Simulation summary

## Y2ZnNiSe5 (space group Cm)
r²SCAN+rVV10 results
mean atomic volume: 25 A^3/atom

## CsAlCl3 (space group R-3m)
r2SCAN results
calculated density: 2.43 g cm⁻³
E_hull (compound itself excluded from the hull): 50 meV per atom
cohesive energy: 3.56 eV atom⁻¹